First-principles data

At the DFT-r2SCAN level, Ti₂ScNaO₆ (space group P2₁/m) shows an electronic dielectric permittivity εel (r2SCAN meta-GGA) of 3.78.